Simulation summary

When Mn₃Ge₅ (P-4n2) is calculated with r2SCAN meta-GGA, the net moment is 0.01 μB per atom.

We ran r2SCAN meta-GGA on Sc6FeCu5 (Immm) and found that its energy of formation is -0.20 eV per atom.